DFT results

Compound; Space group; Case; Theory; Remark; Result
Ni_i in amorphous HfAl2O5; -; charge +1 e, most stable site in each amorphous cell, cell-averaged; r2SCAN; "this method missed its lab check; a learned potential made the glass"; d_min(Ni–X), X = any neighbouring atom 1.94 angstrom
Ni interstitial in a-SiBCN with 8% H; -; charge -1 e, most stable site in each amorphous cell, cell-averaged; r2SCAN; "this method missed its lab check; the glass is a bond-switching model; the guest binds to a flaw of the glass in some cells"; d_min(Ni–X), X = any neighbouring atom 1.91 angstrom
an extra Ni atom in amorphous Hf2Si2O5N2; -; charge +3, mean over cells' lowest sites; r2SCAN; "this method missed its lab check; a learned potential made the glass; charge or spin leaves the guest in some cells"; d_min(Ni–X), X = any neighbouring atom 1.96 angstrom
Ni_i in amorphous As2Se3; -; charge 0 e, most stable site in each amorphous cell, cell-averaged; r2SCAN; "this method missed its lab check; a learned potential made the glass; the guest binds to a flaw of the glass in some cells"; d_min(Ni–X), X = any neighbouring atom 2.26 angstrom
Ge; Fd-3m; Ni on Ge's site at the perfect screw dislocation, Burgers vector 1/2⟨110⟩, line along ⟨110⟩, core structure: glide set, reconstructed with a double period, one defect per 16.1 Å of line; r2SCAN; -; "nearest-neighbor distance of Ni in bulk, q = -1 2.30 angstrom; Löwdin charge of Ni in the bulk, charge state -1 0.66 e; Hirshfeld-projected atomic moment of nickel in the bulk for defect charge -1 1.02 μ_B"